First-principles data

crystal; symmetry; case; theory; result
Cu₂ScGaO₄; P3̄m1, No. 164; 1/1 superlattice; MACE-MPA-0 (machine-learned potential); "Hill-averaged shear modulus GH 45.51 GPa; VRH Young's modulus 122.3 GPa; max. Γ phonon freq. (computed cell) 680.1 cm-1; Hill-averaged Poisson ratio 0.344; polycrystalline longitudinal elastic wave velocity vl 6.120 km/s; polycrystalline shear wave velocity 2.984 km/s"
ZrPtSi₂; Pmn2₁, No. 31; -; PBEsol; "lattice constant a 4.068 Å; unit-cell parameter b 5.748 Å; unit-cell parameter c 5.294 Å; density 9.190 g/cm^3; average nearest-neighbor distance 2.572 Å; Pt–neighbour distance averaged over the 7 closest atoms 2.566 Å"
La₂CF; R3̄m, No. 166; -; LDA; DOS near EF (about ±0.4 eV) 0.340 states/eV per atom
InGaAl2N4; P3m1; 3 + 3 superlattice; PBEsol; "density 5.144 g/cm^3; average nearest-neighbor distance 1.929 Å; lattice constant a 3.223 Å; unit-cell parameter c 31.70 Å; Ga–neighbour distance averaged over the 4 closest atoms 1.964 Å; In–neighbour distance averaged over the 4 closest atoms 2.099 Å"